DFT results

Fr4NaLi3Te4 in I-42m by r2SCAN → electron band mass 0.22 m_e
SbP3S6 in Pmc21 by rev-vdW-DF2 → electron band mass 0.42 m_e
Rb2KAt3 in P-3m1 by rev-vdW-DF2 → electron band mass 0.27 m_e
CaPb2O2Cl2 in C2/m, two-dimensional (2D) nanosheet, layer count 2 by r2SCAN+rVV10 → electron band mass 0.44 m_e
BiSbSe3 in Pmn2_1, two-dimensional (2D) nanosheet, layer count 2 by LDA → electron band mass 0.17 m_e
MgTe in Fm-3m by HSE06 (remark: doubtful) → electron band mass 0.22 m_e
CdHgZn6Te8 in Cm by PBEsol → electron band mass 0.06 m_e
BaSrZnSeO6 in F-43m by HSE06 → electron band mass 0.23 m_e
HgHI in P1 by HSEsol → electron band mass 0.37 m_e
CaAl2Te4 in P4/nbm by PBEsol (remark: doubtful) → electron band mass 0.24 m_e
HfZr3Pt4Ga2Bi2 in C2 by PBEsol → electron band mass 0.77 m_e
Ga2Al3As5 in Cm by r2SCAN (remark: doubtful) → electron band mass 0.34 m_e
LuBiO4 in C2/c by PBEsol+D3(BJ) → electron band mass 0.25 m_e
Ba2ZnNAs in P2_1/m by PBEsol (remark: doubtful) → electron band mass 0.63 m_e
La2YIn3Se4S2 in P-1 by r2SCAN → electron band mass 1.14 m_e
1T-HfS2 in P-3m1, sheet, 3 layers by r2SCAN+D3(BJ) → electron band mass 0.47 m_e